Q: What does r2SCAN+rVV10 give for Y8Si3Te4S (space group R-3m)?
A: The volume per atom is 27 Å³ per atom.

Q: What does r²SCAN give for tetragonal Pt12Mg3Ge (space group P4/mmm, No. 123)?
A: The volume per atom is 15 Å³ per atom.